First-principles data

GGA-PBE predicts that the (11-20) surface of GaAl2Sb3 [P3m1] (4.4 Å film) has an electron affinity of 3.73 eV.

GGA-PBEsol predicts that Br4InRb (010) [P2_1/c, monoclinic] (10.8 Å thick film) has an electron affinity of 4.46 eV.

r²SCAN gives InN4ScY2 (100) [I-4m2, tetragonal] (4.8 Å thick film) an electron affinity of 2.09 eV.

PBE+D3(BJ) gives a sheet of Sb2S3 [C2/m] (2 layers) an electron affinity of 4.81 eV.

optB88-vdW gives kesterite Ag2Se4SiZn (100) (9.0 Å thick film) an electron affinity of 4.41 eV.

rVV10 predicts that In2N5Sc2Y (110) [C2/m, monoclinic] (9.4 Å thick film) has an electron affinity of 3.65 eV.

LDA gives BiSbSeTe2 (010) [Cm, monoclinic] (8.5 Å thick film) an electron affinity of 4.51 eV.

PBE+D3(BJ) predicts that a freestanding sheet of gallium selenide (GaSe) [P-6m2, hexagonal] (4 ML) has an electron affinity of 4.06 eV. Experimentally, GaSe (phase not stated) has an electron affinity of 3.35 eV.

r²SCAN gives Pb2Se2SnTe (100) [Immm, orthorhombic] (8.7 Å thick film) an electron affinity of 3.75 eV.

rSCAN gives a freestanding sheet of 3R-molybdenum disulfide (3 ML) (remark: doubtful) an electron affinity of 4.59 eV. In experiments on MoS2 (P63/mmc), the electron affinity is 4 eV.

WC predicts that a (110) film of MgZnO2 (about 8 Å thick ({100} on the underlying cubic axes)) has an electron affinity of 3.28 eV.

GGA-PBEsol gives α-quartz germanium dioxide (0001) (9.5 Å thick film) an electron affinity of 4.72 eV.

GGA-PBEsol gives a freestanding sheet of antimony selenide (Sb2Se3) an electron affinity of 4.45 eV.

WC gives Cd3SSe2 (010) [Imm2, orthorhombic] (19.1 Å thick film) an electron affinity of 4.75 eV.

r²SCAN gives rh-indium oxide (0001) (12.1 Å thick film) an electron affinity of 4.60 eV. When In2O3 (Ia-3) is measured, the electron affinity is 4.45 eV.

PBE0@PBE predicts that a film, in (110) orientation, of indium antimonide (InSb) (thickness ≈ 11 Å, Bi substituted for the outermost Sb) has an electron affinity of 3.10 eV.

HSE predicts that the (010) surface of TiO2 [Pnma] (5.6 Å film) has an electron affinity of 3.84 eV. In the lab, TiO2 (rutile, P42/mnm) shows an electron affinity of 3.9 eV (approximate).

HSEsol gives a freestanding sheet of Sb2SnTe4 [R-3m, rhombohedral] (2 ML) an electron affinity of 4.43 eV.

vdW-DF2 gives B2NP (11-20) [R3m, rhombohedral] (8.7 Å thick film) an electron affinity of 4.55 eV.

HSE06@PBE gives Ge5Si (010) [Imm2, orthorhombic] (d_slab = 12.0 Å, hydrogen termination) an electron affinity of 3.34 eV.

HSE predicts that the (11-20) surface of HgZnSe2 [P3m1] (4.1 Å film) has an electron affinity of 3.53 eV.

GGA-PBEsol predicts that zinc blende GeSn (110) (d_slab = 10.8 Å, hydrogen termination) has an electron affinity of 3.92 eV.

GGA-PBE predicts that Cd4SSeTe2 (010) [Cm, monoclinic] (6.6 Å thick film) has an electron affinity of 3.87 eV.

LDA predicts that the (100) surface of Ga2PAs [P-4m2] (17.7 Å film) has an electron affinity of 4.42 eV.